First-principles data

silver (Fm-3m, no. 225), unsupported (110) film with a thickness of 0.73 nm, made, 5 monolayers, 300 K, transport along [1-10]
functional: PBEsol on rescaled r2SCAN geometries
remark: not checked against measurements
ballistic conductance per unit width: 9.07 G₀/nm
area-normalized ballistic conductance: 0.981 ×10¹⁵ S/m²
ballistic conductance per area normalized to the bulk value: 1.06
electrical conductivity normalized to the bulk value for the same constant relaxation time: 1.03